First-principles data

rSCAN run on Ir3SiGe in P2/m, #10, 1/1 superlattice finished: N(E) within ~0.4 eV of E_F = 0.223 states/eV per atom